Relaxed structures from a DFT study of S on O's site near the interface of amorphous SiO2 on monolayer MoS2

They can include metastable forms and reference structures, such as a clean host or a free molecule. Learned potentials proposed many of the starting structures, and made any amorphous part.

A periodic cell (H8Mo16O85S33Si41, charge +2), relaxed in r2SCAN+rVV10:
183
Lattice="12.6898 0 0 0 10.9897 0 0 0 22.2049" pbc="T T T"
S 2.431 2.738 1.57
S 5.598 2.734 1.581
S 8.767 2.728 1.569
S 11.945 2.732 1.556
S 0.848 5.487 1.565
S 4.014 5.483 1.583
S 7.173 5.47 1.586
S 10.352 5.479 1.562
S 2.439 8.226 1.588
S 5.594 8.23 1.575
S 8.767 8.23 1.567
S 11.942 8.223 1.57
S 0.845 10.972 1.57
S 4.011 10.976 1.576
S 7.176 10.977 1.575
S 10.353 10.969 1.56
Mo 0.839 1.821 3.113
Mo 4.009 1.82 3.125
Mo 7.186 1.817 3.127
Mo 10.358 1.812 3.111
Mo 2.424 4.565 3.124
Mo 5.592 4.56 3.136
Mo 8.772 4.559 3.119
Mo 11.942 4.57 3.105
Mo 0.84 7.315 3.119
Mo 4.015 7.313 3.136
Mo 7.187 7.312 3.116
Mo 10.35 7.309 3.114
Mo 2.428 10.059 3.128
Mo 5.593 10.062 3.13
Mo 8.765 10.056 3.117
Mo 11.94 10.058 3.113
S 11.945 2.743 4.637
S 10.352 10.969 4.649
S 2.421 2.733 4.674
S 5.598 2.728 4.682
S 8.783 2.728 4.672
S 0.833 5.481 4.668
S 4.008 5.477 4.685
S 7.19 5.479 4.673
S 10.358 5.478 4.661
S 2.424 8.23 4.682
S 5.609 8.228 4.672
S 8.769 8.224 4.663
S 11.938 8.227 4.665
S 0.833 10.981 4.668
S 4.01 10.982 4.676
S 7.186 10.974 4.675
O 11.098 1.427 7.107
O 4.543 9.445 7.42
H 10.745 0.639 7.535
H 4.376 8.506 7.543
O 9.605 9.088 7.642
O 10.976 4.022 7.654
H 10.168 8.295 7.679
O 11.124 6.705 7.839
O 0.621 2.763 7.881
H 12.034 7.013 7.91
Si 11.682 2.619 8.049
O 7.138 9.841 7.96
Si 5.615 10.091 8.47
O 5.246 0.666 8.591
Si 10.848 5.303 8.661
Si 8.375 9.085 8.707
O 3.087 2.164 8.777
O 7.985 7.581 9.148
Si 1.546 2.355 9.176
O 9.333 5.344 9.196
O 5.503 3.118 9.388
Si 4.536 1.835 9.453
O 6.635 5.398 9.454
O 11.389 2.276 9.615
O 0.914 0.942 9.729
O 12.01 5.146 9.761
Si 8.036 6.118 9.809
O 5.545 9.374 9.907
O 8.746 9.889 10.048
Si 5.54 4.495 10.232
O 4.06 5.132 10.178
O 1.329 3.482 10.335
O 1.661 6.079 10.393
O 11.199 10.771 10.382
Si 12.143 1.093 10.45
O 3.733 7.654 10.592
Si 0.607 4.887 10.705
O 4.345 1.526 11.027
Si 3.163 6.207 10.974
Si 9.699 10.72 11.023
O 9.141 1.257 11.131
Si 4.518 8.955 11.075
O 3.423 10.121 11.306
O 8.129 6.049 11.422
O 5.865 4.348 11.813
O 12.436 1.501 11.988
O 10.578 5.946 12.01
Si 3.718 0.507 12.119
O 9.149 3.661 12.251
O 0.22 4.996 12.285
O 6.987 2.123 12.383
Si 8.613 2.136 12.39
Si 9.156 5.286 12.409
O 5.413 8.729 12.408
O 0.691 10.091 12.493
O 9.713 10.071 12.513
O 3.168 5.994 12.584
O 2.344 1.133 12.694
O 12.534 7.601 12.724
Si 0.805 0.675 12.898
Si 11.906 6.123 12.915
Si 6.069 3.295 13.015
O 4.795 0.12 13.271
Si 0.693 8.772 13.426
O 7.308 10.288 13.539
O 2.236 8.266 13.601
Si 5.766 9.837 13.554
O 9.063 1.301 13.726
O 4.663 2.798 13.654
Si 8.862 10.666 13.778
Si 2.809 6.786 13.95
O 8.893 5.654 13.954
O 6.893 3.921 14.274
O 0.364 0.857 14.438
O 11.444 5.991 14.467
O 1.619 6.07 14.813
O 4.158 6.862 14.852
O 0.071 9.238 14.868
O 5.473 9.175 14.989
Si 9.95 6.034 15.116
Si 4.08 2.886 15.168
O 2.857 3.905 15.174
O 9.409 10.042 15.155
Si 0.326 10.681 15.568
O 3.6 1.442 15.689
O 9.421 7.455 15.679
Si 4.803 7.971 15.829
Si 6.784 3.658 15.87
Si 1.842 4.903 15.913
O 5.211 3.456 16.192
O 7.582 2.297 16.293
O 9.967 4.95 16.319
Si 9.251 8.927 16.31
O 1.757 10.652 16.301
O 0.551 4.027 16.374
O 11.922 0.106 16.653
O 3.639 8.624 16.748
O 7.404 4.862 16.764
Si 2.703 0.832 16.879
O 5.935 7.387 16.854
O 7.824 9.172 17.067
O 2.462 5.544 17.28
O 9.65 1.053 17.389
O 10.447 9.036 17.393
Si 8.866 4.793 17.496
O 1.815 1.994 17.573
Si 8.357 1.975 17.688
Si 0.634 3.106 17.721
Si 11.197 0.944 17.805
Si 6.664 8.396 17.914
O 3.657 0.086 17.954
O 11.909 2.384 18.006
Si 3.843 9.469 18.114
O 8.935 3.38 18.278
H 6.724 0.668 18.531
O 5.433 9.298 18.532
O 9.137 5.957 18.557
O 12.664 8.395 18.711
O 7.381 1.319 18.795
Si 11.134 8.941 18.838
O 1.053 4.084 18.949
Si 2.181 5.266 18.866
H 4.157 4.282 19.148
O 2.68 8.942 19.119
O 7.428 7.765 19.197
O 3.557 4.863 19.623
O 1.625 6.572 19.633
Si 1.339 8.153 19.596
Si 8.834 7.085 19.655
S 11.303 10.906 19.692
O 10.137 8.056 19.777
O 8.644 6.471 21.15
O 1.008 8.635 21.124
H 0.767 9.566 21.193
H 7.877 5.902 21.254

A periodic cell (H8Mo16O85S33Si41), relaxed in r2SCAN+rVV10:
183
Lattice="12.6898 0 0 0 10.9897 0 0 0 22.2049" pbc="T T T"
S 5.571 2.648 1.514
S 8.74 2.642 1.508
S 11.913 2.647 1.497
S 2.398 2.652 1.504
S 0.816 5.4 1.506
S 3.983 5.394 1.521
S 7.146 5.387 1.527
S 10.327 5.394 1.508
S 2.413 8.129 1.531
S 5.567 8.137 1.523
S 8.74 8.149 1.52
S 11.906 8.132 1.518
S 0.81 10.88 1.508
S 3.982 10.885 1.509
S 7.152 10.887 1.515
S 10.322 10.881 1.508
Mo 0.813 1.732 3.054
Mo 3.981 1.731 3.061
Mo 7.157 1.729 3.07
Mo 10.329 1.728 3.061
Mo 2.396 4.477 3.071
Mo 5.564 4.473 3.079
Mo 8.745 4.471 3.067
Mo 11.915 4.482 3.055
Mo 0.813 7.225 3.071
Mo 3.984 7.218 3.086
Mo 7.162 7.224 3.074
Mo 10.322 7.222 3.072
Mo 2.399 9.97 3.07
Mo 5.567 9.977 3.072
Mo 8.738 9.971 3.073
Mo 11.91 9.969 3.066
S 2.393 2.641 4.62
S 5.566 2.638 4.629
S 8.749 2.64 4.626
S 11.921 2.656 4.597
S 0.804 5.391 4.626
S 3.978 5.383 4.638
S 7.161 5.387 4.629
S 10.329 5.386 4.618
S 2.394 8.143 4.636
S 5.577 8.139 4.625
S 8.741 8.139 4.634
S 11.911 8.139 4.628
S 0.807 10.894 4.619
S 3.976 10.9 4.62
S 7.152 10.891 4.631
S 10.323 10.885 4.614
H 4.936 8.784 6.861
H 11.736 6.693 7.136
O 11.049 1.382 7.162
O 4.644 9.522 7.405
H 10.801 0.524 7.525
O 10.959 3.975 7.681
H 10.236 8.375 7.726
O 10.997 6.656 7.753
O 9.72 9.197 7.799
O 0.602 2.721 7.911
Si 11.66 2.569 8.062
O 7.215 9.905 8.053
Si 5.669 10.125 8.495
Si 10.823 5.286 8.63
O 5.263 0.684 8.707
O 3.084 2.178 8.835
Si 8.438 9.126 8.782
Si 1.535 2.363 9.201
O 8.036 7.603 9.151
O 9.338 5.333 9.256
O 5.491 3.163 9.424
Si 4.536 1.871 9.505
O 6.63 5.444 9.47
O 11.389 2.275 9.654
O 11.992 5.184 9.744
O 0.928 0.957 9.805
Si 8.045 6.143 9.813
O 5.555 9.379 9.925
Si 5.532 4.548 10.245
O 4.055 5.189 10.208
O 8.749 9.866 10.184
O 1.312 3.517 10.339
O 1.646 6.114 10.415
Si 12.147 1.113 10.498
O 11.214 10.78 10.467
Si 0.582 4.923 10.685
O 3.696 7.708 10.667
Si 3.141 6.249 11
O 4.347 1.605 11.096
Si 4.522 9 11.088
Si 9.716 10.736 11.102
O 9.154 1.276 11.188
O 3.445 10.185 11.326
O 8.108 6.088 11.434
O 5.858 4.396 11.832
O 12.435 1.541 12.038
O 10.56 6.006 12.013
Si 3.726 0.559 12.158
O 9.149 3.703 12.275
O 0.192 5.03 12.274
O 6.986 2.166 12.392
Si 8.612 2.178 12.42
Si 9.144 5.333 12.41
O 5.411 8.775 12.432
O 0.702 10.13 12.529
O 3.144 6.015 12.614
O 9.742 10.126 12.611
O 2.348 1.169 12.747
O 12.536 7.641 12.739
Si 0.807 0.714 12.937
Si 11.896 6.165 12.907
Si 6.062 3.335 13.022
O 4.791 0.155 13.32
Si 0.69 8.807 13.454
O 2.23 8.297 13.641
Si 5.764 9.871 13.582
O 7.303 10.336 13.567
O 4.661 2.83 13.668
O 9.039 1.362 13.777
Si 8.85 10.726 13.841
O 8.877 5.711 13.954
Si 2.801 6.812 13.978
O 6.885 3.954 14.285
O 0.361 0.89 14.476
O 11.432 6.033 14.461
O 1.615 6.101 14.85
O 4.154 6.893 14.876
O 0.06 9.27 14.893
O 5.486 9.193 15.014
Si 9.94 6.087 15.111
Si 4.072 2.915 15.178
O 2.842 3.927 15.172
O 9.364 10.109 15.229
Si 0.31 10.711 15.604
O 3.59 1.471 15.7
O 9.418 7.512 15.671
Si 6.775 3.695 15.882
Si 1.841 4.921 15.937
Si 4.799 8 15.858
O 5.201 3.488 16.199
O 7.577 2.343 16.315
O 9.951 4.989 16.3
O 1.747 10.681 16.329
O 0.545 4.051 16.392
Si 9.233 8.961 16.357
O 11.902 0.137 16.675
O 7.391 4.911 16.759
O 3.632 8.663 16.764
Si 2.697 0.863 16.897
O 5.915 7.406 16.892
O 7.804 9.176 17.118
O 2.483 5.536 17.3
O 9.646 1.112 17.403
O 10.431 9.071 17.423
Si 8.857 4.857 17.488
O 1.817 2.03 17.587
Si 8.363 2.037 17.713
Si 0.624 3.131 17.744
Si 11.185 0.96 17.853
O 3.665 0.123 17.96
O 11.905 2.406 18.021
Si 6.642 8.404 17.969
Si 3.826 9.503 18.139
O 8.933 3.453 18.281
O 9.132 6.06 18.494
H 6.798 0.677 18.614
O 5.41 9.318 18.565
O 12.634 8.416 18.706
O 7.383 1.409 18.829
Si 2.175 5.292 18.893
Si 11.116 8.988 18.878
O 1.047 4.11 18.965
O 2.643 9.001 19.122
O 7.393 7.775 19.254
H 4.05 4.162 19.367
O 1.614 6.619 19.594
Si 1.305 8.197 19.604
O 3.533 4.906 19.682
Si 8.821 7.103 19.681
S 11.291 10.943 19.722
O 10.11 8.092 19.794
O 8.685 6.402 21.12
O 0.964 8.638 21.121
H 0.971 9.572 21.349
H 7.853 6.004 21.39

A periodic cell (H8Mo16O85S33Si41), relaxed in r2SCAN+rVV10:
183
Lattice="12.6898 0 0 0 10.9897 0 0 0 22.2049" pbc="T T T"
S 2.353 2.724 1.546
S 5.525 2.718 1.548
S 8.698 2.712 1.541
S 11.872 2.717 1.536
S 0.771 5.472 1.547
S 10.286 5.464 1.542
S 8.7 8.217 1.546
S 0.765 10.958 1.549
S 3.934 10.961 1.549
S 7.106 10.959 1.546
S 10.283 10.952 1.541
S 3.938 5.463 1.555
S 7.104 5.455 1.554
S 2.364 8.212 1.585
S 5.524 8.211 1.553
S 11.864 8.208 1.554
Mo 0.768 1.803 3.099
Mo 3.939 1.805 3.101
Mo 7.113 1.801 3.103
Mo 10.285 1.798 3.096
Mo 2.352 4.55 3.111
Mo 5.522 4.544 3.111
Mo 8.702 4.542 3.098
Mo 11.871 4.553 3.093
Mo 0.762 7.295 3.114
Mo 3.945 7.288 3.117
Mo 7.12 7.293 3.099
Mo 10.279 7.294 3.104
Mo 5.522 10.048 3.107
Mo 8.693 10.04 3.101
Mo 11.868 10.043 3.105
Mo 2.352 10.054 3.116
S 11.872 2.728 4.635
S 10.273 10.954 4.646
S 2.351 2.715 4.662
S 5.526 2.712 4.664
S 8.704 2.712 4.659
S 0.758 5.462 4.667
S 3.939 5.457 4.672
S 7.118 5.46 4.658
S 10.281 5.458 4.652
S 2.353 8.215 4.671
S 5.538 8.206 4.652
S 8.695 8.209 4.662
S 11.862 8.211 4.667
S 0.759 10.968 4.667
S 3.938 10.974 4.662
S 7.11 10.961 4.662
H 4.885 8.737 6.908
O 11.082 1.37 7.16
H 11.797 6.708 7.19
O 4.621 9.506 7.425
H 10.806 0.527 7.537
O 10.972 3.971 7.676
H 10.242 8.355 7.712
O 11.026 6.654 7.764
O 9.72 9.174 7.773
O 0.62 2.726 7.905
O 7.211 9.874 8.025
Si 11.68 2.568 8.058
Si 5.673 10.109 8.489
Si 10.842 5.279 8.632
O 5.281 0.673 8.685
O 3.1 2.166 8.818
Si 8.441 9.11 8.762
Si 1.553 2.355 9.192
O 9.354 5.326 9.249
O 8.047 7.591 9.152
O 5.508 3.147 9.407
Si 4.551 1.856 9.488
O 6.647 5.428 9.459
O 11.407 2.27 9.648
O 12.01 5.166 9.743
O 0.943 0.946 9.787
Si 8.059 6.13 9.81
O 5.58 9.38 9.929
Si 5.546 4.531 10.229
O 4.069 5.171 10.186
O 8.756 9.87 10.15
O 1.335 3.503 10.336
O 1.662 6.101 10.408
O 11.227 10.769 10.443
Si 12.162 1.1 10.484
O 3.721 7.69 10.636
Si 0.602 4.907 10.684
Si 3.162 6.236 10.981
O 4.36 1.582 11.075
Si 4.537 8.982 11.078
Si 9.728 10.725 11.078
O 9.174 1.267 11.17
O 3.455 10.163 11.314
O 8.122 6.068 11.43
O 5.868 4.377 11.815
O 12.45 1.521 12.024
O 10.575 5.985 12.009
Si 3.74 0.539 12.142
O 9.167 3.685 12.269
O 0.21 5.013 12.271
O 7.005 2.15 12.374
Si 8.63 2.16 12.408
Si 9.159 5.314 12.407
O 5.417 8.748 12.427
O 0.714 10.11 12.513
O 3.173 6.007 12.594
O 9.749 10.105 12.582
O 2.363 1.149 12.732
O 12.546 7.62 12.728
Si 0.822 0.693 12.923
Si 11.909 6.145 12.905
Si 6.077 3.316 13.003
O 4.807 0.135 13.3
Si 0.702 8.788 13.439
O 4.681 2.794 13.642
O 2.243 8.279 13.625
Si 5.775 9.849 13.572
O 7.316 10.309 13.554
O 9.052 1.337 13.761
Si 8.864 10.7 13.82
O 8.892 5.689 13.95
Si 2.819 6.796 13.96
O 6.891 3.944 14.267
O 0.373 0.869 14.461
O 11.445 6.012 14.459
O 1.632 6.072 14.819
O 4.167 6.878 14.864
O 0.068 9.249 14.876
O 5.489 9.182 15.007
Si 4.078 2.884 15.147
O 2.827 3.869 15.101
Si 9.952 6.065 15.11
O 9.387 10.08 15.203
Si 0.321 10.689 15.588
O 3.619 1.439 15.687
O 9.429 7.489 15.667
Si 4.808 7.984 15.85
Si 6.77 3.687 15.864
Si 1.852 4.874 15.887
O 5.19 3.493 16.167
O 7.558 2.326 16.294
O 9.957 4.971 16.303
Si 9.251 8.944 16.343
O 1.764 10.652 16.302
O 0.545 4.028 16.352
O 11.916 0.115 16.66
O 7.394 4.895 16.746
O 3.642 8.639 16.762
Si 2.709 0.836 16.875
O 5.931 7.394 16.878
O 7.819 9.168 17.096
O 2.532 5.46 17.243
O 9.649 1.101 17.344
O 10.447 9.053 17.41
O 1.817 2.005 17.543
Si 8.856 4.833 17.484
Si 8.36 2.008 17.68
Si 0.625 3.107 17.704
Si 11.181 0.944 17.825
Si 6.659 8.396 17.95
O 3.665 0.101 17.951
O 11.902 2.392 17.984
Si 3.84 9.484 18.134
O 8.923 3.42 18.264
O 9.13 6.02 18.509
O 5.43 9.312 18.546
H 6.807 0.629 18.573
O 12.644 8.421 18.708
O 7.393 1.357 18.795
Si 2.206 5.248 18.835
O 1.06 4.084 18.921
Si 11.124 8.989 18.872
O 2.678 8.969 19.133
O 7.41 7.768 19.234
H 4.057 4.1 19.353
O 1.654 6.594 19.497
O 3.55 4.859 19.646
Si 1.321 8.169 19.576
Si 8.832 7.093 19.675
S 11.269 10.948 19.699
O 10.123 8.077 19.779
O 8.683 6.425 21.13
O 0.906 8.635 21.062
H 7.852 6.013 21.384
H 1.57 8.585 21.761

A periodic cell (H8Mo16O85S33Si41, charge +1, net moment 1 μB), relaxed in r2SCAN+rVV10:
183
Lattice="12.6898 0 0 0 10.9897 0 0 0 22.2049" pbc="T T T"
S 2.44 2.74 1.58
S 5.607 2.735 1.586
S 8.778 2.726 1.572
S 11.958 2.731 1.565
S 0.859 5.488 1.577
S 4.024 5.482 1.592
S 7.183 5.468 1.589
S 10.365 5.478 1.568
S 2.452 8.229 1.616
S 5.604 8.229 1.585
S 8.779 8.228 1.572
S 11.953 8.222 1.58
S 0.856 10.973 1.581
S 4.019 10.977 1.587
S 7.185 10.975 1.58
S 10.367 10.966 1.567
Mo 0.852 1.819 3.127
Mo 4.021 1.821 3.137
Mo 7.196 1.816 3.134
Mo 10.369 1.811 3.119
Mo 2.436 4.567 3.14
Mo 5.604 4.56 3.146
Mo 8.784 4.557 3.125
Mo 11.954 4.568 3.116
Mo 0.846 7.311 3.138
Mo 7.199 7.31 3.125
Mo 10.362 7.307 3.124
Mo 2.438 10.069 3.15
Mo 5.605 10.062 3.141
Mo 8.776 10.054 3.123
Mo 11.953 10.057 3.126
Mo 4.031 7.308 3.151
S 2.433 2.733 4.69
S 5.611 2.728 4.695
S 8.791 2.727 4.681
S 11.954 2.743 4.653
S 0.841 5.478 4.688
S 4.022 5.475 4.703
S 7.203 5.477 4.685
S 10.366 5.475 4.671
S 2.435 8.23 4.699
S 5.625 8.225 4.687
S 8.778 8.222 4.676
S 11.945 8.227 4.684
S 0.84 10.984 4.69
S 4.024 10.988 4.694
S 7.198 10.975 4.686
S 10.359 10.966 4.66
O 11.079 1.407 7.134
H 4.541 8.498 7.383
O 4.546 9.456 7.45
H 10.748 0.601 7.545
O 10.961 4.007 7.663
H 11.995 6.919 7.651
H 10.182 8.326 7.692
O 9.638 9.133 7.7
O 11.072 6.695 7.81
O 0.606 2.757 7.89
O 7.15 9.854 7.988
Si 11.666 2.604 8.053
Si 5.623 10.098 8.485
O 5.237 0.669 8.608
Si 10.835 5.3 8.647
Si 8.387 9.101 8.731
O 3.077 2.171 8.784
Si 1.535 2.362 9.179
O 9.33 5.344 9.209
O 7.994 7.59 9.151
O 5.492 3.127 9.384
O 6.629 5.41 9.444
Si 4.526 1.843 9.453
O 11.384 2.282 9.63
O 0.913 0.95 9.749
O 12.004 5.162 9.747
Si 8.032 6.125 9.804
O 5.562 9.397 9.935
O 8.734 9.888 10.091
Si 5.53 4.508 10.215
O 4.052 5.148 10.163
O 1.323 3.497 10.332
O 1.654 6.095 10.391
O 11.198 10.774 10.404
Si 12.138 1.101 10.461
O 3.733 7.67 10.588
Si 0.597 4.903 10.692
O 4.336 1.541 11.032
Si 3.158 6.224 10.961
Si 9.7 10.725 11.045
O 9.149 1.266 11.146
Si 4.517 8.968 11.078
O 3.419 10.133 11.309
O 8.111 6.052 11.419
O 5.852 4.36 11.798
O 12.43 1.516 11.999
O 10.564 5.962 12.002
Si 3.713 0.519 12.12
O 9.148 3.672 12.261
O 0.206 5.011 12.273
O 6.986 2.138 12.368
Si 8.611 2.147 12.396
Si 9.145 5.299 12.405
O 5.394 8.73 12.424
O 0.685 10.104 12.492
O 9.714 10.087 12.54
O 3.171 6.009 12.573
O 2.34 1.141 12.703
O 12.521 7.615 12.715
Si 0.798 0.686 12.904
Si 11.893 6.137 12.905
Si 6.061 3.306 12.996
O 4.79 0.127 13.272
Si 0.68 8.783 13.422
O 7.296 10.29 13.546
O 4.663 2.787 13.629
O 2.222 8.274 13.598
Si 5.753 9.841 13.564
O 9.041 1.314 13.739
Si 8.847 10.678 13.795
O 8.879 5.677 13.947
Si 2.801 6.795 13.939
O 6.873 3.944 14.255
O 0.351 0.865 14.441
O 11.429 6.004 14.457
O 1.61 6.065 14.786
O 4.144 6.875 14.85
O 0.052 9.244 14.861
O 5.452 9.189 15.001
Si 4.061 2.881 15.134
O 2.808 3.863 15.085
Si 9.937 6.052 15.11
O 9.387 10.056 15.172
Si 0.308 10.685 15.57
O 3.61 1.435 15.677
O 9.412 7.473 15.671
Si 4.782 7.98 15.838
Si 6.751 3.686 15.853
Si 1.829 4.872 15.861
O 5.17 3.498 16.155
O 7.536 2.32 16.277
O 0.525 4.025 16.332
O 9.944 4.961 16.306
Si 9.241 8.937 16.326
O 1.753 10.647 16.277
O 11.91 0.106 16.654
O 7.379 4.887 16.744
O 3.617 8.623 16.761
Si 2.693 0.832 16.858
O 5.915 7.393 16.859
O 7.807 9.171 17.075
O 2.505 5.472 17.215
O 9.635 1.094 17.316
O 10.432 9.045 17.403
O 1.796 1.999 17.525
Si 8.839 4.815 17.483
Si 8.34 1.991 17.657
Si 0.609 3.104 17.684
Si 11.165 0.946 17.802
O 3.643 0.094 17.941
Si 6.645 8.398 17.924
O 11.885 2.393 17.97
Si 3.825 9.479 18.122
O 8.899 3.399 18.258
H 6.761 0.627 18.52
O 9.114 5.986 18.533
O 5.417 9.311 18.531
O 12.622 8.415 18.739
O 7.378 1.321 18.768
Si 2.189 5.25 18.804
O 1.047 4.084 18.901
Si 11.101 8.991 18.867
O 2.671 8.964 19.138
H 4.123 4.207 19.188
O 7.397 7.763 19.208
O 1.633 6.584 19.494
O 3.547 4.859 19.597
Si 1.315 8.162 19.574
Si 8.814 7.093 19.66
S 11.241 10.954 19.685
O 10.101 8.079 19.78
O 8.642 6.457 21.139
O 0.949 8.62 21.086
H 7.858 5.921 21.29
H 1.697 8.753 21.677

A periodic cell (H8Mo16O85S33Si41), relaxed in HSE06+D3(BJ):
183
Lattice="12.6898 0 0 0 10.9897 0 0 0 22.2049" pbc="T T T"
S 10.266 0.013 1.55
S 11.854 2.767 1.547
S 0.748 0.019 1.558
S 3.917 0.022 1.559
S 7.089 0.02 1.556
S 2.335 2.774 1.557
S 5.508 2.769 1.56
S 8.68 2.762 1.552
S 0.754 5.52 1.557
S 3.92 5.512 1.565
S 7.087 5.505 1.565
S 10.27 5.513 1.553
S 2.346 8.262 1.594
S 5.507 8.261 1.563
S 8.683 8.267 1.554
S 11.847 8.258 1.562
Mo 10.267 1.848 3.086
Mo 0.75 1.853 3.089
Mo 3.921 1.855 3.092
Mo 7.096 1.851 3.094
Mo 2.335 4.6 3.101
Mo 5.505 4.595 3.102
Mo 8.685 4.592 3.089
Mo 11.854 4.602 3.084
Mo 0.744 7.345 3.101
Mo 3.927 7.337 3.106
Mo 7.103 7.344 3.089
Mo 10.262 7.344 3.092
Mo 2.335 10.104 3.104
Mo 5.505 10.099 3.096
Mo 8.676 10.09 3.089
Mo 11.851 10.093 3.093
S 0.742 0.027 4.636
S 3.92 0.034 4.632
S 7.094 0.021 4.631
S 10.256 0.014 4.614
S 2.333 2.765 4.633
S 5.509 2.762 4.636
S 8.687 2.762 4.63
S 11.854 2.777 4.605
S 0.74 5.512 4.636
S 3.921 5.507 4.643
S 7.102 5.511 4.629
S 10.264 5.509 4.622
S 2.334 8.264 4.638
S 5.521 8.256 4.619
S 8.678 8.26 4.629
S 11.845 8.262 4.633
H 4.923 8.826 6.798
O 11.098 1.382 7.133
H 11.847 6.7 7.207
O 4.63 9.534 7.378
H 10.811 0.544 7.502
O 10.988 3.968 7.686
H 10.22 8.299 7.72
O 11.067 6.645 7.764
O 9.693 9.111 7.764
O 0.631 2.716 7.901
Si 11.692 2.562 8.049
O 7.204 9.854 8.025
Si 5.665 10.105 8.469
Si 10.863 5.278 8.633
O 5.29 0.668 8.698
O 3.104 2.152 8.829
Si 8.428 9.089 8.765
Si 1.555 2.339 9.188
O 9.376 5.346 9.241
O 8.027 7.585 9.199
O 5.505 3.133 9.432
Si 4.552 1.842 9.501
O 6.677 5.389 9.481
O 11.416 2.242 9.631
O 12.022 5.16 9.749
O 0.945 0.928 9.77
Si 8.074 6.114 9.827
O 5.54 9.351 9.887
O 8.763 9.879 10.129
O 4.102 5.179 10.203
O 1.329 3.482 10.332
Si 5.564 4.515 10.252
O 1.683 6.068 10.405
O 11.229 10.757 10.449
Si 12.171 1.08 10.473
Si 0.612 4.89 10.684
O 3.706 7.681 10.67
Si 3.172 6.218 10.995
O 4.356 1.561 11.084
Si 4.537 8.973 11.07
Si 9.728 10.717 11.073
O 9.18 1.258 11.177
O 3.459 10.149 11.323
O 8.147 6.033 11.444
O 5.873 4.359 11.838
O 12.47 1.494 12.011
O 10.592 5.968 12.02
Si 3.742 0.52 12.15
O 9.202 3.665 12.293
O 0.223 5.004 12.268
Si 8.654 2.147 12.422
O 7.033 2.156 12.404
Si 9.184 5.291 12.424
O 5.454 8.759 12.394
O 0.732 10.085 12.526
O 3.169 5.978 12.603
O 9.735 10.083 12.568
O 2.368 1.124 12.745
O 12.548 7.608 12.743
Si 0.828 0.669 12.923
Si 11.925 6.128 12.91
Si 6.101 3.313 13.033
O 4.809 0.117 13.303
Si 0.713 8.767 13.453
O 2.24 8.238 13.642
Si 5.788 9.84 13.559
O 7.321 10.313 13.56
O 4.718 2.782 13.683
O 9.081 1.312 13.762
Si 8.872 10.68 13.815
O 8.923 5.67 13.965
Si 2.825 6.762 13.97
O 6.912 3.952 14.29
O 0.36 0.85 14.452
O 11.469 5.987 14.462
O 1.66 6.031 14.845
O 4.183 6.855 14.853
O 0.091 9.237 14.887
O 5.503 9.151 14.978
Si 9.983 6.05 15.12
Si 4.127 2.872 15.189
O 2.874 3.848 15.153
O 9.393 10.052 15.192
Si 0.348 10.679 15.585
O 3.684 1.43 15.737
O 9.467 7.476 15.666
Si 4.826 7.962 15.829
Si 6.811 3.684 15.884
Si 1.885 4.848 15.922
O 5.239 3.484 16.2
O 7.603 2.323 16.296
O 9.993 4.973 16.322
Si 9.269 8.926 16.338
O 1.804 10.656 16.261
O 0.588 3.991 16.384
O 11.969 0.092 16.685
O 3.666 8.618 16.741
O 7.438 4.881 16.77
Si 2.745 0.81 16.888
O 5.948 7.371 16.852
O 7.835 9.134 17.086
O 9.697 1.093 17.331
O 2.545 5.447 17.279
O 10.455 9.047 17.411
Si 8.899 4.815 17.504
O 1.852 1.967 17.568
Si 8.409 1.993 17.673
Si 0.668 3.069 17.733
Si 11.217 0.921 17.835
Si 6.673 8.36 17.932
O 3.671 0.049 17.968
O 11.948 2.358 18.012
Si 3.853 9.434 18.127
O 8.973 3.397 18.265
O 5.441 9.263 18.537
H 6.851 0.621 18.56
O 9.167 5.977 18.553
O 12.646 8.407 18.723
O 7.447 1.335 18.785
Si 2.216 5.232 18.866
Si 11.128 8.977 18.874
O 1.105 4.039 18.951
O 2.692 8.899 19.11
O 7.423 7.725 19.209
H 4.103 4.15 19.383
O 1.617 6.56 19.52
Si 1.322 8.141 19.581
O 3.567 4.883 19.682
Si 8.843 7.075 19.683
S 11.265 10.927 19.706
O 10.122 8.069 19.774
O 8.678 6.445 21.15
O 0.943 8.635 21.062
H 7.847 6.048 21.414
H 1.605 8.565 21.757
